formula  space group  case  functional  remark  net spin moment [μB/atom]
Mn2FeCo  P4/mmm  -  PBE+rVV10L  -  1.76
Mn2FeNi  P4mm  +4.5% uniaxial strain parallel to [100]  DFT-r2SCAN  -  1.56
NiZnO4  Amm2  in the NiCdO4 lattice  DFT (LDA)  -  0.00
SrTi2HfO6  R32  -  DFT-HSE06  -  0.20
La2MnAlO6  C2/m  -  revPBE  -  0.40
InMn3Al2O9  Cmc2_1  -  DFT-r2SCAN  -  0.00
L12 NiPd3  -  in the Al3Ni lattice  DFT-PBEsol  doubtful  0.36
ilmenite-type manganese metagermanate  R-3  -  HSE03  -  0.00